First-principles data

The (S_N + Ge_Al) complex in wurtzite AlN (charge -2, atom: S with 3 Al at 2.20 to 2.25 Å and 1 Ge at 2.32 Å, part of the defect) was studied in PBEsol ΔSCF on r2SCAN geometries (remark: such values missed their lab check, which had only other elements), where its S 2p core-level binding energy shift relative to substitutional S on the N site in charge state +1 equals -1.36 eV.
Within PBEsol ΔSCF on HSE06+D3(BJ) geometries, an S atom (bonded to 3 Mo at 2.39 Å; 3.1 Å from the defect's centre; 1.5 Å into the monolayer MoS2 from the interface) at an O dangling bond (backed by two Al) (charge -1; 1.1 Å into the amorphous Al2O3 from the interface) in a stack of amorphous Al2O3 on monolayer MoS2 (remark: atoms' shifts narrowly missed their lab check; one small model of the interface; includes a wider rearrangement of the stack) is found to have a sulfur 2p binding-energy shift relative to the mean line inside defect-free monolayer MoS2 of -0.27 eV, an initial-state part of the S 2p shift (relative to the mean line inside the monolayer MoS2 without the defect) of -0.30 eV and a final-state (screening) part of the S 2p shift (relative to the mean line inside the monolayer MoS2 without the defect) of 0.03 eV.
The (V_Ge + S_Ge) complex in diamond-cubic Ge (space group Fd-3m) (at the measured lattice, charge 0, atom: S with 3 Ge at 2.42 Å, part of the defect) was studied in PBEsol ΔSCF on r2SCAN geometries (remark: such values missed their lab check, which had only other elements; the ground state's spin is unsure; one k-point can split like atoms by about 0.3 eV; less sure, as charge may have moved towards the hole), where its S 2p core-level binding energy shift relative to substitutional S on the Ge site in charge state 0 equals 0.26 eV.
The (S_N + Mg_B) complex in c-BN (charge 0, atom: S with 3 B at 1.78 Å and 1 Mg at 2.16 Å, part of the defect) was studied in r2SCAN ΔSCF (remark: such values missed their lab check, which had only other elements), where its S 2p core-level binding energy shift relative to substitutional S on the N site in charge state +1 equals -1.78 eV, its initial-state contribution to the S 2p core-level shift relative to substitutional S on the N site in charge state +1 equals -1.91 eV and its final-state contribution to the S 2p core-level shift relative to S on the N site in charge state +1 equals 0.13 eV.